Computed values

p(2×1)-O/Mo(110) (0.5 ML, threefold hollow), C atom (bonded to H, O and C, and to 2 Mo of the surface) of intact adsorbed butanal, adsorption density 0.89 nm⁻²
functional: RPBE ΔSCF on r2SCAN+rVV10 geometries
remark: not checked against measurements
core-level C 1s binding-energy shift (relative to C bonded to H, O and C in gaseous butanal, after adding the adsorbate-free surface's work function): -3.65 eV

clean Ru(0001) surface, C atom (bonded to 3 H and C; one of 2 alike) of intact adsorbed SiMe3(NEt2), adsorption density 0.99 nm⁻²
functional: RPBE ΔSCF on r2SCAN+rVV10 geometries
remark: not checked against measurements; the hole is probably overscreened in this small cell; a charge-transfer final state, so the main line may lie higher
core-level C 1s binding-energy shift (relative to C bonded to 3 H and C in gaseous SiMe3(NEt2), after adding the adsorbate-free surface's work function): 0.04 eV

dehydrated amorphous SiO2 with strained, exposed Si sites and 1.4 free OH/nm², C atom (in C5HF6O2; bonded to 3 F and C; C-F 1.33 to 1.35 Å, C-C 1.55 Å) of reacted hexafluoroacetylacetone (enol) (split into C5HF6O2 (on Si) and H (on O)), adsorption density 0.69 nm⁻²
functional: PBEsol ΔSCF on r2SCAN+rVV10 geometries
remark: not checked against measurements; one small patch, and a learned potential made the glass; the surface is metastable, as it has a lower form; other products may be lower
C 1s core-level shift (CLS) referenced to C in gas-phase hfacH bound to 3 F and C with bond lengths to heavy atoms of 1.34, 1.34, 1.34 and 1.52 Å: -1.13 eV

amorphous Si3N4 with 4.3 NH2 and 4.3 NH per nm², C atom (in C2H4; bonded to 2 H and C, and to Si of the surface) of reacted C2H4 (inserted into a surface Si-N bond), coverage 0.86 per nm²
functional: PBEsol ΔSCF on r2SCAN+rVV10 geometries
remark: not checked against measurements; one small patch, and a learned potential made the glass; the surface is metastable, as it has a lower form; other products may be lower
C 1s BE shift (reference: C attached to C and 2 H in C2H4 vapor): -2.93 eV

bare monoclinic HfO2(-111), C atom (in C3H9Si; bonded to 3 H and Si; one of 3 alike) of the adsorbed product of the step SiMe3(NMe2) → SiMe3* + NMe2*, coverage 0.76 per nm²
functional: PBEsol ΔSCF on r2SCAN+rVV10 geometries
remark: not checked against measurements; the product may have lower forms
XPS chemical shift of C 1s with respect to C bonded to 3 H and one Si in gaseous (dimethylamino)trimethylsilane: -0.27 eV

bare W(110), C atom (in C3H9Si; bonded to 3 H and Si, and to W of the surface; one of 2 alike) of the adsorbed product of the step SiMe3(NMe2) → SiMe3* + NMe2*, coverage 0.88 per nm²
functional: PBEsol ΔSCF on r2SCAN+rVV10 geometries
remark: not checked against measurements; the product may have lower forms
C 1s binding energy plus the adsorbate-free surface's work function, minus the 1s binding energy of C bonded to 3 H and one Si in gas-phase Me3SiNMe2: -0.83 eV

Al2O3(0001) (α phase, clean surface), C atom (in CH3; bonded to 3 H, and to Al of the surface) of reacted AlHMe2 (split into CH3Al (on O), H (on Al) and CH3 (on Al)), adsorption density 0.73 nm⁻²
functional: PBEsol ΔSCF on r2SCAN+rVV10 geometries
remark: not checked against measurements; other products may be lower
core-level C 1s binding-energy shift (relative to C bonded to 3 H and Al in gaseous AlHMe2): -1.95 eV

hydroxylated wurtzite ZnO(0001) with a bridging OH density of 5.6 × 10¹⁴ cm⁻², C atom (in C4H10Ga; bonded to 3 H and C; one of 2 alike) of the adsorbed product of the step O-H* + GaEt3 → O-GaEt2* + C2H6, adsorption density 0.92 nm⁻²
functional: PBEsol ΔSCF on r2SCAN+rVV10 geometries
remark: not checked against measurements; the slab has an unscreened polarization field; the product may have lower forms
C 1s BE shift from TEGa vapor (reference atom: C bonded to 3 H and C): -2.35 eV

bare C54-TiSi2(001), C atom (in C3H9Pt; bonded to 3 H and Pt) of reacted Pt(MeCp)Me3 (split into C3H9Pt (on Si and Ti) and C6H7 (on Ti)), coverage 0.64 per nm²
functional: r2SCAN ΔSCF on r2SCAN+rVV10 geometries
remark: not checked against measurements; the thin slab distorts; the surface is metastable, as it has a lower form; other products may be lower
C 1s photoemission binding-energy shift ΔE_b from the C site bonded to 3 H and Pt in the gas-phase MeCpPtMe3 precursor, corrected by adding the surface's pre-adsorption work function: -1.82 eV
initial-state part of the C 1s shift (relative to C bonded to 3 H and Pt in gaseous Pt(MeCp)Me3, after adding the adsorbate-free surface's work function): 0.15 eV
final-state (screening) part of the C 1s shift (relative to C bonded to 3 H and Pt in gaseous Pt(MeCp)Me3, after adding the adsorbate-free surface's work function): -1.97 eV

amorphous InGaZnO4 surface at a coverage of 6.9 OH per nm², C atom (bonded to 2 F, and to O and Ga of the surface) of intact adsorbed CF2, adsorption density 0.86 nm⁻²
functional: PBEsol ΔSCF on r2SCAN+rVV10 geometries
remark: not checked against measurements; one small patch, and a learned potential made the glass; the surface is metastable, as it has a lower form; a bond of the surface opens
C 1s XPS peak shift in binding energy, referenced to C with 2 bonded F neighbours in CF2 vapour: -3.94 eV

bare RuAl(110) surface, C atom (in CH3AlCl; bonded to 3 H and Al) of reacted AlMeCl2 (split into CH3AlCl (on Ru) and Cl (on Al and Ru)), adsorption density 1.00 nm⁻²
functional: PBEsol ΔSCF on r2SCAN+rVV10 geometries
remark: not checked against measurements; other products may be lower
core-level C 1s binding-energy shift (relative to C bonded to 3 H and Al in gaseous AlMeCl2, after adding the adsorbate-free surface's work function): -2.46 eV

Ir(111)-(2×2) with 0.25 ML of O in fcc sites, C atom (bonded to H and 2 C, and to O of the surface) of intact adsorbed benzene, adsorption density 0.98 nm⁻²
functional: r2SCAN ΔSCF on r2SCAN+rVV10 geometries
remark: not checked against measurements; a bond of the surface opens
core-level C 1s binding-energy shift (relative to C bonded to H and 2 C in gaseous C6H6, after adding the adsorbate-free surface's work function): 0.78 eV
initial-state part of the C 1s shift (relative to C bonded to H and 2 C in gaseous C6H6, after adding the adsorbate-free surface's work function): 2.91 eV
final-state (screening) part of the C 1s shift (relative to C bonded to H and 2 C in gaseous C6H6, after adding the adsorbate-free surface's work function): -2.13 eV

(2×1)-reconstructed Si(100) surface with one Si–OH and one Si–H per dimer, all Si–OH on the same side of the row, C atom (in C5H9N2, which has no bond to the surface; bonded to 3 H and N; C-N 1.45 Å) of reacted 1,3-dimethylimidazol-2-ylidene (turned into C5H9N2 (with H from the slab, with no bond to the surface)), adsorption density 0.85 nm⁻²
functional: HSE06 ΔSCF on r2SCAN+rVV10 geometries
remark: not checked against measurements; other products may be lower
core-level C 1s binding-energy shift (relative to C bonded to 3 H and N in gaseous IMe): 0.49 eV

hydroxylated m-ZrO2(-111) slab with 4.5 bridge-bonded OH per nm² of surface, C atom (bonded to 3 H and C; one of 2 alike) of intact adsorbed iPrOH, adsorption density 0.75 nm⁻²
functional: PBEsol ΔSCF on r2SCAN+rVV10 geometries
remark: not checked against measurements; a bond of the surface opens
core-level C 1s binding-energy shift (relative to C bonded to 3 H and C in gaseous iPrOH): -0.95 eV

cubic diamond (carbon), substitutional Sn dopant, charge 0, atom: C with 4 C at 1.54 to 1.57 Å, 3.0 Å from the defect
functional: r2SCAN ΔSCF
remark: such values missed their lab check
binding-energy shift of the C 1s photoemission peak from its position in the defect-free material: 0.10 eV
initial-state contribution to the C 1s core-level shift relative to the perfect crystal: 0.17 eV
ΔE_B(C 1s) due to final-state effects (vs. the pristine host): -0.07 eV